InAlO3 (space group P63/mmc) was studied in DFT-r2SCAN, where its relative In-s weight at the conduction band edge equals 40.1 %.